* Bi1 F1 Sn2 in P4/nmm, #129: r²SCAN+rVV10 theoretical band gap Eg 0.00 eV
* Ge1 Mn1 O6 Te1 in P321, #150: r²SCAN+U+rVV10 theoretical band gap Eg 1.04 eV
* B12 Mg1 Si2 in Cmc21, #36: DFT-HSE06 theoretical band gap Eg 2.59 eV
* InNb6Te3Se5 in P-6: DFT-r2SCAN theoretical band gap Eg 0.00 eV
* Al1 O4 Sb1 Sr1 in P21/c, #14: DFT-r2SCAN theoretical band gap Eg 1.34 eV
* Cs1 In1 O2 in I-42d, #122: r²SCAN+rVV10 theoretical band gap Eg 2.46 eV
* Ba2 Nb1 O6 Rh1 in Fm-3m, #225: DD-r²SCANH with spin-orbit coupling theoretical band gap Eg 2.85 eV
* Al2 Se5 Sr2 in Pbca, #61: DFT-r2SCAN theoretical band gap Eg 3.09 eV
* silica in Ibam, #72: DFT-HSE06 theoretical band gap Eg 7.62 eV; vs measured: SiO2 (amorphous, fused silica): band gap 9.0 eV (298 K)
* Bi1 Ge1 S4 in C2/c, #15: r²SCAN+rVV10 theoretical band gap Eg 1.41 eV
* K6PbMgSc4S12 in P-1: DFT-HSE06 theoretical band gap Eg 1.38 eV
* Cu4 Fe2 O5 in C2, #5: DFT-HSE06 theoretical band gap Eg 2.29 eV